Computed values

Q: What does DFT-PBEsol give for a film, in (100) orientation, of ZnMg5O6 (ca. 13 Å thick, outermost magnesium exchanged for copper)?
A: The density of states within about 0.2 eV of the Fermi level is 0.406 states/eV per atom.

Task: estimate the DFT (LDA) result for LiMgPdSn-type CoFeRuSi.
Answer: density of states within about 0.2 eV of the Fermi level 0.701 states/eV per atom, mean Fermi velocity 2.439 10⁵ m/s, spin polarisation near the Fermi level -46.68 %, shear modulus (Hill average) 103.1 GPa, Young's modulus (Hill average) 274.2 GPa and elastic constant C11 370.2 GPa

Task: estimate the WC result for YRu2Si2 in I4/mmm.
Answer: density of states within about 0.2 eV of the Fermi level 0.503 states/eV per atom

Task: estimate the DFT-PBEsol result for PtSeTe in P3m1.
Answer: density of states within about 0.2 eV of the Fermi level 0.339 states/eV per atom and mean Fermi velocity 5.210 10⁵ m/s

Q: What does DFT-PBE give for PbBa in Cmcm?
A: The density of states within about 0.2 eV of the Fermi level is 0.422 states/eV per atom.

Q: What does DFT-PBE give for a Co3FeB2(110) slab in Fmm2 (7.3 Å thin film)?
A: The density of states within about 0.2 eV of the Fermi level is 0.914 states/eV per atom, the spin polarisation near the Fermi level is -53.65 % and the largest spin moment on one atom is 2.556 μB.

Q: What does WC give for a C54 titanium digermanide(100) slab (3.7 Å thin film)?
A: The density of states within about 0.2 eV of the Fermi level is 0.749 states/eV per atom.

Task: estimate the DFT-PBEsol result for a RuSc3C4(100) slab in Immm (4.9 Å thin film).
Answer: density of states within about 0.2 eV of the Fermi level 0.748 states/eV per atom

Q: What does DFT-PBE give for an Ir3Fe(111) slab in Pm-3m (4.3 Å thin film) (remark: doubtful)?
A: The density of states within about 0.2 eV of the Fermi level is 1.981 states/eV per atom.

Q: What does DFT-PBEsol give for a NbTaC2(110) slab in P4/mmm (11.1 Å thin film)?
A: The density of states within about 0.2 eV of the Fermi level is 0.352 states/eV per atom.

Q: What does DFT-r2SCAN give for a Pt2Mo-type Ni2V(010) slab (7.0 Å thin film)?
A: The density of states within about 0.2 eV of the Fermi level is 1.162 states/eV per atom.

Task: estimate the optB88-vdW result for a palladium monosilicide(001) slab in P2_13 (9.8 Å thin film).
Answer: density of states within about 0.2 eV of the Fermi level 0.379 states/eV per atom

Q: What does DFT (LDA) give for a Mo3W(010) slab in Cmmm (6.7 Å thin film) (remark: doubtful)?
A: The density of states within about 0.2 eV of the Fermi level is 0.889 states/eV per atom.

Task: estimate the DFT-PBEsol result for Al5Cu4Au in Cm.
Answer: density of states within about 0.2 eV of the Fermi level 0.222 states/eV per atom

Q: What does DFT (LDA) give for a NbTiO4(100) slab in Imm2 (3.9 Å thin film) (remark: doubtful: the average over energy may be far from the value at the Fermi level itself, and can even change the other way)?
A: The density of states within about 0.2 eV of the Fermi level is 0.936 states/eV per atom.

Task: estimate the DFT (LDA) result for the (001) surface of B20 NiSi in P213 (6.8 Å film).
Answer: density of states within about 0.2 eV of the Fermi level 0.362 states/eV per atom